Ti2ScCa2BaO9 (No. 164) by HSE06 (remark: doubtful: the cell and its end members may not have kept one structure) → mixing energy relative to Ba3ScTi2O9 and Ca3ScTi2O9 in the P-3m1 structure 14.89 meV per atom